Simulation summary

gas-phase reaction (LiBr)2 → 2 LiBr
functional: CCSD(T)//ωB97X-D3(BJ)
remark: not checked against measurements
bond dissociation energy at 0 K: 2.06 eV

missing O atom with N added, near the boundary of amorphous Al2O3 on amorphous InGa3Zn2O8, 0.3 angstroms inside the InGa3Zn2O8 (amorphous) from interface 1
functional: HISS
remark: one site in one model; shallow levels aren't counted; a nearby site is lower; a lower state of another sort isn't counted; includes a wider rearrangement of the stack
stable charge with the Fermi level at the VBM of amorphous InGa3Zn2O8: 4 e
stable charge with the Fermi level at the CBM of amorphous InGa3Zn2O8: -1 e

a-SiO2 with a surface Si-CH3 concentration of 4.1 × 10¹⁴ cm⁻², etch step (*O)3Si(CH3) + HCl(g) → (*O)2SiCl(CH3) + *OH (HCl breaking the Si-O back bond), four-coordinate Si site, Si-O = 1.62/1.64/1.67 Å and Si-C = 1.85 Å in the initial state, 1.62 Å bond dissociates, 1.45 nm² periodic cell
functional: rev-vdW-DF2//r2SCAN+rVV10
remark: r2SCAN+rVV10 missed its lab check on barriers; a higher saddle may lie on the way; may include the release of crowding strain; one patch of a glass that a learned potential made; one site of one small amorphous model; the saddle covers only part of the step
activation barrier (from the adsorbed state): 1.12 eV
transition-state energy (relative to the separated reactants): 0.81 eV
reverse barrier: 0.26 eV

gas-phase reaction WOCl4 + HCOOH → WO(HCOO)Cl3 + HCl
functional: ωB97X-D3(BJ)
W-O distance (new bond in the first product): 2.05 Å
W-O Mayer bond order (new bond in the first product): 1.03
Hirshfeld charge on the W in the first product: 0.71 e
H-Cl distance (new bond in the second product): 1.28 Å
H-Cl Mayer bond order (new bond in the second product): 0.99